Simulation summary

crystal & symmetry & measured & method & remark & formation energy from the elements [eV/atom] \\
\hline
L12 Ni$_3$Fe & - & - & PBE & doubtful: it includes the strain energy of another functional's geometry & -0.1 \\
BaGa$_2$ZrO$_6$ & P4/mmm & - & PW91 & doubtful: it includes the strain energy of another functional's geometry & -2.3 \\
ordered Ge$_{0.5}$Si$_{0.5}$O$_2$ & Cmmm & - & WC & - & -2.2 \\
In3GaPSb3 & Pmm2 & - & revPBE+D3(BJ) & doubtful: it includes the strain energy of another functional's geometry & 0.0 \\
ZrSnS$_4$ & P2/m & - & LDA & doubtful: it includes the strain energy of another functional's geometry & -1.0 \\
Sn$_2$Ge$_3$Si$_7$ & Cm & - & PBEsol & - & 0.1 \\
TaRuNiAl & P4mm & - & PET-OMat-S (machine-learned potential) & - & -0.5 \\
Ta$_3$SbS$_{10}$ & P4mm & - & PBE & - & -0.3 \\
InScO3 & R32 & - & LDA & - & -2.9 \\
VPt$_2$Si$_3$ & Pmc2$_1$ & - & r2SCAN & - & -0.6 \\
Ca$_3$SSe$_2$ & P3m1 & - & PET-MAD-S 1.6+D3(BJ) (machine-learned potential) & - & -2.4 \\
MgSc$_2$C$_2$ & P-3m1 & - & PET-OMAD-S (machine-learned potential) & - & -0.2 \\
Eu3Ga2P4 & C2/c & - & PBE+U & - & -0.9 \\
NbPb$_2$CGe$_2$ & P3m1 & - & PBEsol & - & 0.7 \\
Sc$_2$GaN$_3$ & Immm & - & r2SCAN & doubtful: it includes the strain energy of another functional's geometry & -1.5 \\
Pb$_2$HfZrO$_6$ & P4/mmm & - & r2SCAN & - & -2.7 \\
CuInCr$_2$Se$_6$ & R3 & - & LAK & doubtful: it includes the strain energy of another functional's geometry & -0.4 \\
Hf$_2$ZrN$_2$ & R-3m & - & PBE & - & -1.5 \\
In5GaN6 & P3m1 & - & r2SCAN+D3(BJ) & doubtful: it includes the strain energy of another functional's geometry & -0.2 \\
BiPb$_2$NbO$_6$ & Amm2 & - & MACE-MPA-0 (machine-learned potential) & - & -1.8 \\
W$_2$Al$_2$BC & Amm2 & - & LAK & doubtful: it includes the strain energy of another functional's geometry & 0.3 \\
Li$_4$YSbO$_6$ & C2 & - & PBEsol & - & -2.3 \\
Ca$_3$In & Fm-3m & - & revTPSS & - & -0.2 \\
Cs2AuO4 & I4/mmm & - & PBEsol & doubtful & -0.5 \\
ordered RuGe$_{0.25}$Si$_{0.75}$ & R3 & - & PET-MAD-S 1.6 (machine-learned potential) & - & -0.5 \\
Zr4Co7Ge6 & Im-3m & - & PBE & - & -0.6 \\
ThAu$_2$Al$_2$ & P4/nmm & - & r2SCAN & - & -0.8 \\
Pb$_3$CGe$_2$ & Cm & - & PBE & doubtful: it includes the strain energy of another functional's geometry & 0.8 \\
GaInAsBi & P3m1 & - & LDA & - & -0.1 \\
Sn$_4$ZnTe$_5$ & I4/mmm & - & BLYP & - & -0.3 \\
Ga$_7$P$_4$Sb$_3$ & Cm & - & PW91 & doubtful: it includes the strain energy of another functional's geometry & -0.3 \\
C15 CaAl2 & Fd-3m & formation enthalpy = -100 kJ/mol, or -0.346 eV/atom & PBE & - & -0.3 \\